Simulation summary

amorphous SiO2 of ordinary density, built by bond switching, one Ne atom
functional: transition-state theory on rev-vdW-DF2 on r²SCAN+rVV10 geometries
remark: the same calculation in r2SCAN+rVV10 missed its lab check on average over such films; the glass is a bond-switching model; uncertain by an order of magnitude or more; this model of silica is too open, and so too permeable; in some cells the top is approximate, as no saddle converged
5-cell median of log₁₀ permeability at 25 °C in the dilute limit, with permeability in mol·m/(m²·s·Pa): -18.4
5-cell median of log₁₀ permeability at 200 °C in the dilute limit, with permeability in mol·m/(m²·s·Pa): -16.7
5-cell median of log₁₀ permeability at 400 °C in the dilute limit, with permeability in mol·m/(m²·s·Pa): -15.8
5-cell median of log₁₀ permeability at 900 °C in the dilute limit, with permeability in mol·m/(m²·s·Pa): -14.8

aqueous substitution reaction between H3PO4 and V(O)(OH)2(OV(O)(OH)2) yielding V(O)(OH)2(OP(O)(OH)2) and V(O)(OH)3, 1 mol dm⁻³ in pure water, undissociated forms, no explicit solvent
functional: r²SCAN-D4/SMD//B3LYP-D4
remark: checked against only a few measurements
free-energy change ΔG from reactants to products at 25 °C: 9.0 kJ mol⁻¹

reaction SiCl* → Cl* + Si* on Si-terminated HfSi(210) (axes b < c < a)
functional: harmonic transition-state theory on r²SCAN+rVV10//rev-vdW-DF2
remark: the same calculation in rev-vdW-DF2 missed its lab check on barriers
200 °C forward rate constant, log10(k/s⁻¹): 11.1
300 °C forward rate constant, log10(k/s⁻¹): 11.4
400 °C forward rate constant, log10(k/s⁻¹): 11.6
log10 of the site-normalized backward rate constant in s⁻¹ at unit coverages, 300 °C: 5.8

surface step Ru(CH3)Cl(CO)3* + H* → RuCl(CO)3* + CH4* on the (0001) face of ruthenium
functional: harmonic transition-state theory on RPBE//rev-vdW-DF2
remark: a much lower path may exist
log10 of the site-normalized forward rate constant in s⁻¹ at unit coverages, 200 °C: 1.3
log10 of the site-normalized forward rate constant in s⁻¹ at unit coverages, 300 °C: 3.4
log10 of the site-normalized forward rate constant in s⁻¹ at unit coverages, 400 °C: 4.9
log10 of the site-normalized backward rate constant in s⁻¹ at unit coverages, 300 °C: -3.9

amorphous InGaO_x (In/Ga = 1/1), O atom (neighbours Ga at 1.84 Å (which has 4 O), Ga at 2.01 Å (5 O), In at 2.08 Å (6 O); 2.77 Å from the defect) at an O vacancy (charge +2; the missing O was bonded to 2 In and 1 Ga; nearest metals In at 2.1 Å, In at 2.4 Å, Ga at 2.6 Å, Ga at 3.6 Å and In at 3.7 Å)
functional: r²SCAN with half a core hole
remark: such values missed their lab check; a learned potential made the glass; includes a lasting rearrangement of the glass
O K-edge absorption onset shift relative to the same atom without the defect: -0.65 eV
O K-edge absorption centroid shift relative to the same atom without the defect: -0.18 eV

a-InGaZnO (In:Ga:Zn = 2:2:1), O atom (bonded to 1 In and 2 Ga at 1.83 to 2.11 Å), non-defective cell, melt-quench realization 7
functional: HSE06 on r²SCAN geometries
remark: such values missed their lab check; a learned potential made the glass
C_Q(¹⁷O): 6.18 MHz

conversion of adsorbed WO2Cl2 and adsorbed SiCl3 into adsorbed WO2Cl and adsorbed SiCl4 on Si-terminated tetragonal WSi2(112)
functional: harmonic transition-state theory on r²SCAN+rVV10//rev-vdW-DF2
remark: the same calculation in rev-vdW-DF2 missed its lab check on barriers; a lower path, on which other bonds change too, may exist; a much lower path may exist; further bonds break past the saddle
log10 of the site-normalized forward rate constant in s⁻¹ at unit coverages, 200 °C: -4.8
log10 of the site-normalized forward rate constant in s⁻¹ at unit coverages, 300 °C: -1.6
log10 of the site-normalized forward rate constant in s⁻¹ at unit coverages, 400 °C: 0.7
log10 of the site-normalized backward rate constant in s⁻¹ at unit coverages, 300 °C: 3.4

gas-phase dissociation TiCp(NMe2)3⁻ → Ti(NMe2)3 + Cp⁻
functional: ωB97M-V//ωB97X-D3(BJ)
remark: not checked against measurements
ΔE_diss(0 K): 2.26 eV

c-CH2CH2CH2CH2CH2CH2/Co(0001)
functional: rev-vdW-DF2
remark: this method missed its lab check on binding energies
free energy of adsorption with harmonic vibrational contributions at 200 °C and 10 Pa: 0.49 eV
free energy of adsorption with harmonic vibrational contributions at 300 °C and 10 Pa: 0.71 eV
free energy of adsorption with harmonic vibrational contributions at 400 °C and 10 Pa: 0.93 eV

an isolated pair of neutral Na and Co atoms, lowest electronic state found, spin-unrestricted
functional: scalar-relativistic r²SCAN
number of excess majority-spin electrons at a distance of 1.1 Å: 0.00
number of excess majority-spin electrons at a distance of 1.2 Å: 0.00
number of excess majority-spin electrons at a distance of 1.3 Å: 2
number of excess majority-spin electrons at a distance of 1.4 Å: 2
number of excess majority-spin electrons at a distance of 1.5 Å: 2
number of excess majority-spin electrons at a distance of 1.6 Å: 2

an extra Cl atom in amorphous TaN, in one cell, at the most stable site, with nearby atoms Ta 2.48, Ta 2.49, Ta 2.50, N 2.71, N 2.79, N 2.81, Ta 3.02 Å away
functional: DFT (r2SCAN)
remark: a most stable site has a host atom moved to another place, and a lower one may have been missed; a learned potential made the glass
Cl Bader charge: -0.71 e
approximate partial atomic volume of chlorine: 9.0 Å3
largest displacement of any host atom (here N): 1.80 Å

a-InGaZnO (In:Ga:Zn = 1:1:4), In atom (bonded to 5 O; 2.77 Å from the defect) at an O vacancy (charge 0; the missing O was bonded to 1 In, 1 Ga and 1 Zn; nearest metals Ga at 1.4 Å, Zn at 1.5 Å, In at 2.8 Å, Ga at 3.3 Å and Zn at 3.5 Å)
functional: DFT (r2SCAN)
remark: such values missed their lab check, which had only other elements; a learned potential made the glass
¹¹⁵In nuclear quadrupole coupling constant (C_Q): -104 MHz
quadrupolar asymmetry parameter ηQ: 0.39

tetragonal (P42/nmc) ZrO2 with Ge on 25% of the cation sites, stress-free, one quasi-random Zr24Ge8O64 cell
functional: DFT-PBEsol
remark: not checked against measurements; the tetragonal cell is distorted, and is tetragonal only on average
short lattice constant of the pseudocubic cell: 5.005 Å
intermediate pseudocubic lattice parameter: 5.034 Å
longest cell edge in the pseudocubic setting: 5.248 Å

adsorbate-free Rh(111), S atom (bonded to H and C, and to 2 Rh of the surface) of intact adsorbed EtSH, surface coverage 1.01 nm⁻²
functional: PBEsol ΔSCF on r²SCAN+rVV10 geometries
remark: its lab check passed, but had no case like this; at best metastable, as a reacted form is lower
BE(S 2p3/2) relative to the Fermi edge with single-line experimental calibration: 164.01 eV

α-Al2O3 in R-3c, #167, Cl at the O position, +1 charge state, 1 × 10²⁰ defects per cm³, excluding phonon scattering by free carriers
functional: r²SCAN + T-matrix and Boltzmann transport
remark: this method missed its lab check on dopants that give free carriers; the defect's scattering is probably a little low
mean phonon scattering rate at 2 THz due solely to defect-induced IFC changes: 0.24 ns⁻¹
mean phonon scattering rate at 3 THz due solely to defect-induced IFC changes: 1.3 ns⁻¹
mean phonon scattering rate at 4 THz due solely to defect-induced IFC changes: 4.5 ns⁻¹
mean phonon scattering rate at 6 THz due solely to defect-induced IFC changes: 53 ns⁻¹
mean phonon scattering rate at 8 THz due solely to defect-induced IFC changes: 110 ns⁻¹
mean phonon scattering rate at 12 THz due solely to defect-induced IFC changes: 140 ns⁻¹

gas-phase dissociation InMe2(NCO)⁺ → InMe2⁺ + NCO
functional: ωB97M-V//ωB97X-D3(BJ)
remark: not checked against measurements
ΔE_diss(0 K): 0.99 eV